Simulation summary

Ga1 N1, Sc_Ga-As_N associate, charge +2, spin 1, about Cs symmetry, nucleus: Ga with 4 N at 1.92 to 1.97 Å, 5.01 Å from the atom with the most spin, mean of 2 alike; DD-PBE0 on HSE06 geometries; quadrupole coupling eQVzz/h of ⁶⁹Ga 12.3 MHz; net spin on the atom (in its Voronoi cell) 0.006 electrons